Cu3MgV4O14 in P1, #1 / r2SCAN / enthalpy of formation -2.11 eV/atom
CsCrGe2Br8 in P-3, #147 / r²SCAN+U+rVV10 / enthalpy of formation -0.95 eV/atom